r²SCAN run on ordered Mg3Ga0.5Al0.5 [No. 38] finished: ħω_p (intraband, unscreened) = 6.70 eV, minimum unscreened plasma energy over polarizations = 6.43 eV, position of the lowest plasmon resonance = 12.08 eV, plasmonic quality factor −ε1/ε2 at 633 nm = 2.0, solar energy absorption of an opaque layer = 13 %, visible light transmittance of a 10 nm film = 16 %
r²SCAN run on LaPtCuGa2 [No. 129] finished: real part of the dielectric constant at a wavelength of 633 nm = -6.4, imaginary part of the dielectric function at 633 nm = 18
r²SCAN run on Hf6CoSn2 [No. 189] finished: second-order elastic constant C11 = 215 GPa, second-order elastic constant C12 = 84.0 GPa, second-order elastic constant C13 = 94.2 GPa, second-order elastic constant C33 = 187 GPa, second-order elastic constant C44 = 94.6 GPa
r²SCAN run on Sc2PdPt3Si4 [No. 115] finished: real part of the dielectric constant at a wavelength of 633 nm = 1.8, imaginary part of the dielectric function at 633 nm = 13